{"compound": "C2 Si1 Ti1", "space_group": "P6_3mc", "system": "-3% uniaxial strain along [1-100]", "method": "GLLB-SC", "electron band mass [mₑ]": 0.51}
{"compound": "ordered W0.75Mo0.25Se2", "space_group": "Imm2", "method": "GFN1-xTB (tight binding)", "calculated min. direct gap [eV]": 1.480}